DFT results

gas-phase reaction e + SeH(NCO) → Se(NCO) + H⁺ + 2e
functional: CCSD(T)//ωB97X-D3(BJ)
remark: not checked against measurements
thermochemical threshold at 0 K: 16.61 eV

monoclinic ZnGaInO$_4$ (P2/m), silicon–oxygen complex (Si$_\text{Ga}$–O$_\text{i}$), Ga and Zn ordered in rows, charge 0, spin 1/2, about C1 symmetry, nucleus: Ga with 5 O at 1.83 to 2.16 Å, 3.46 Å from the atom with the most spin
functional: DFT-HSE06
remark: this charge is never the stable one; the isotropic part lacks core polarization
smallest-magnitude principal value of the ⁶⁹Ga hyperfine tensor: -39.4 MHz
middle principal value of A(⁶⁹Ga) by magnitude: -47.6 MHz
largest-magnitude principal value of the ⁶⁹Ga hyperfine tensor: -48.5 MHz

bare Mo(110) surface, reaction Ti(NMe2)4 → Ti(NMe2)3* + NMe2* (Ti(NMe2)4 = tetrakis(dimethylamido)titanium), 1.12 nm² of surface per supercell
functional: r2SCAN+rVV10
Ti–N separation at the saddle point for the bond that breaks: 2.62 Å
lower bound on ν$_{imag}$ of the transition state: 67 cm^-1

amorphous In-Ga-Zn-O (In:Ga:Zn = 2:1:2), Zn atom (neighbours O at 1.97, 2.00, 2.06 and 2.16 Å; H at 1.66 Å; nearest metal Zn at 2.63 Å; 1.66 Å from the defect) at interstitial H (charge 0; as H on metal; nearest metals Zn at 1.7 Å, Ga at 3.0 Å, Zn at 3.4 Å, In at 3.4 Å and In at 3.5 Å)
functional: HSE06 on r2SCAN geometries
remark: a learned potential made the glass; the structure isn't a minimum in HSE06; this form is never the stable one in HSE06
integrated s spin density within the atom's PAW sphere: 0.003 electrons
p-orbital spin population in the atom's PAW sphere: 0.028 electrons
on-site d spin population (PAW sphere): 0.077 electrons

alpha-quartz SiO$_2$, magnesium–nitrogen complex (Mg$_\text{Si}$–N$_\text{O}$), charge -1, spin 1, about C1 symmetry, nucleus: Mg with 3 O at 1.84 to 1.86 Å and 1 N at 2.12 Å, part of the defect, 2.12 Å from the atom with the most spin
functional: PBEsol on HSE06 geometries
remark: the isotropic part lacks core polarization
isotropic hyperfine constant a(²⁵Mg): 1.66 MHz
²⁵Mg axial hyperfine parameter b (A∥ = a + 2b): -0.35 MHz

the reaction CH3C(C)NH2* → CH3C(C)NH* + H* on Rh(111)
functional: rev-vdW-DF2
d(N–H) at the transition state for the bond being cleaved: 1.50 Å
ν$_{imag}$ of the transition state (magnitude, slab frozen): 1260 cm^-1
net Bader charge of the adsorbate at the transition state: -0.32 e
ΔZPE‡ (forward): -0.26 eV

the gas-phase dissociative ionization e⁻ + Mo(NtBu)Me2 → Mo(NtBu)Me + CH3⁺ + 2 e⁻
functional: B2GP-PLYP-D3(BJ)//ωB97X-D3(BJ)
remark: not checked against measurements
thermochemical threshold at 0 K: 12.44 eV

gas-phase reaction Ru(C6H6) + C6H5OH → RuH(OC6H5)(C6H6), second reactant: a molecular model of a phenolic hydroxyl; surface modeled: an oxidised carbon mask, or a resist
functional: r2SCAN-D4//ωB97X-D3(BJ) (ωB97X-V for some structures)
remark: not checked against measurements
enthalpy of reaction at 298 K: -205.6 kJ/mol

aqueous [ZrF$_4$(H$_2$O)$_4$] complex, triangular dodecahedron, spin multiplicity 1
functional: B3LYP-D4/C-PCM with no outer waters
bond length r(O-H) at the H bearing the most positive charge: 0.971 Å
zero point energy E$_{ZP}$: 279.5 kJ/mol
Zr coordination number: 8

m-ZrO$_2$($\bar{1}$11), initially bare, θ(HBr) = 5.3 nm⁻², reaction HBr(g) → HBr(surface, split or whole), periodic surface cell, 1.33 nm² in area
functional: rev-vdW-DF2//r2SCAN+rVV10
remark: not checked against measurements; a rebuilt layer, which a real surface needn't reach
ΔE$_r$ averaged over coverage from 0 to this value: -1.50 eV
interval-averaged reaction energy (coverage from 3.0/nm² to the current coverage): -1.13 eV

β-Si3N4(0001) with 6.0 NH2 and 6.0 NH per nm², N atom (in C4H12NSi; bonded to 2 C and Si; accepting an H bond from N) of the adsorbed product of the step N-H* + SiMe2(NMe2)2 → N-SiMe2(NMe2)* + HNMe2, coverage 0.67 per nm²
functional: r2SCAN ΔSCF on r2SCAN+rVV10 geometries
remark: not checked against measurements; the product may have lower forms
ΔBE(N 1s) relative to N bonded to 2 C and 1 Si in Me2Si(NMe2)2(g): -0.97 eV
initial-state contribution to the N 1s core-level shift relative to N bonded to 2 C and Si in gas-phase SiMe2(NMe2)2: -0.07 eV
final-state term of the N 1s CLS vs N bonded to 2 C and Si in SiMe2(NMe2)2(g): -0.90 eV

He–He pair (neutral atoms, isolated), lowest-lying state found, measured from the free-atom dissociation limit
functional: scalar-relativistic MP2
remark: the same calculation in r2SCAN missed its lab check on noble gases' repulsion below 80 eV; less sure, as one determinant describes the pair poorly
interatomic potential at 0.4 Å: 41.43 eV